formula  system  functional  remark  result
bare Ru(0001) slab  tricarbonyl(trimethylenemethane)ruthenium adsorbed on a full inhibitor layer of hexafluoroacetylacetone (enol) (bound by Hhfac → C5HO2F6* + ½ H2; 2.5 per nm²), 1.57 nm² surface unit cell, gas-phase pressure of 10 Pa  transition-state theory on rev-vdW-DF2//r2SCAN+rVV10  not checked against measurements; with estimated vibrations  common logarithm of the fraction of sites occupied by the intact molecule at equilibrium at 250 °C, disregarding reactions -11.0
bare TiN(100)  reaction Mo(MeCp)(CO)2(NO) → O* + C8H7MoNO2* (Mo(MeCp)(CO)2(NO) = dicarbonyl(methylcyclopentadienyl)(nitrosyl)molybdenum) at a full inhibitor layer of aniline (bound by aniline → C6H6N* + ½ H2; 4.5 per nm²), less one molecule per cell,, 1.78 nm² cell  rev-vdW-DF2//r2SCAN+rVV10  not checked against measurements; the top may be a constrained point on the way into the layer  transition-state level, with the zero of energy at the separated reactants 0.01 eV; change in transition-state energy due to the inhibitor (inhibited − uninhibited, most favorable site on each) 1.77 eV